{"compound": "cubic Pt", "space_group": "Fm3̄m, #225", "system": "cleavage on the (311) plane, split where the atomic layer spacing is 1.19 Å", "method": "r²SCAN", "remark": "a lower, probably false magnetic state was set aside", "normal traction Tn at rigid opening δ = 1.05 Å [GPa]": 21.7, "normal traction Tn at rigid opening δ = 1.4 Å [GPa]": 16.1, "normal traction Tn at rigid opening δ = 1.9 Å [GPa]": 9.55, "normal traction Tn at rigid opening δ = 2.6 Å [GPa]": 3.90, "normal traction Tn at rigid opening δ = 3.6 Å [GPa]": 0.90}
{"compound": "cubic hafnium carbide (HfC)", "space_group": "Fm3̄m, #225", "system": "cleavage on the (100) plane, both surfaces Hf–C terminated, initial interplanar distance 2.32 Å at the cleavage plane", "method": "r²SCAN", "normal traction Tn at rigid opening δ = 0.15 Å [GPa]": 19.4, "normal traction Tn at rigid opening δ = 0.3 Å [GPa]": 28.0, "normal traction Tn at rigid opening δ = 0.45 Å [GPa]": 30.4, "normal traction Tn at rigid opening δ = 0.6 Å [GPa]": 29.4, "normal traction Tn at rigid opening δ = 0.8 Å [GPa]": 25.6, "normal traction Tn at rigid opening δ = 1.05 Å [GPa]": 19.7}